AcRhSi3 (space group C2/m) | r2SCAN | formation energy: -0.77 eV/atom
ScGe2Te4 (space group R-3m), no spin | r2SCAN+rVV10 | formation energy: -0.53 eV/atom
Al14O20(O2) (space group C2/m), no spin | r2SCAN | formation energy: -3.14 eV/atom
HgCd4ZnTe2Se4 (space group P1) | r2SCAN+rVV10 | formation energy: -0.58 eV/atom
NiPdGe (space group P-62m) | r2SCAN | formation energy: -0.40 eV/atom
Mo3SiAs3 (space group P6_3/m) | r2SCAN+rVV10 | formation energy: -0.23 eV/atom
Ba3Cu2O6 (space group I4/mmm) | r2SCAN | formation energy: -1.88 eV/atom
Ag2SnTe3 (space group Imm2) | r2SCAN+rVV10 | formation energy: -0.12 eV/atom
Ba19Se21 (space group P-1) | r2SCAN+rVV10 | formation energy: -2.23 eV/atom
Ti3Au3C2 (space group P63/mmc) | r2SCAN | formation energy: -0.69 eV/atom
Pd6In2B (space group P63mc) | PBEsol | formation energy: -0.51 eV/atom
RuRh (space group Pmma) | r2SCAN | formation energy: 0.03 eV/atom